{"compound": "non-crystalline SiO2 carrying 4.1 OH per nm² of surface", "system": "N atom (in C4H12N2Sn; bonded to 2 C and Sn; accepting an H bond from O) of the adsorbed product of the step O-H* + O-Sn(NMe2)3* → (O)2Sn(NMe2)2* + HNMe2 (earlier: Sn(NMe2)4 binds at O-H and loses NMe2 as HNMe2), coverage = 0.69/nm2", "method": "r2SCAN+rVV10", "remark": "one small patch, and a learned potential made the glass; the surface is metastable, as it has a lower form; the product may have lower forms", "smallest bonded N–C distance [Å]": 1.47, "N-C bond length (max) [Å]": 1.48, "bond length d(N-Sn) [Å]": 2.05, "H-to-acceptor distance in the hydrogen bond received from oxygen [Å]": 1.73, "vertical offset Δz from the highest non-H atom of the pre-adsorption surface [Å]": 1.3}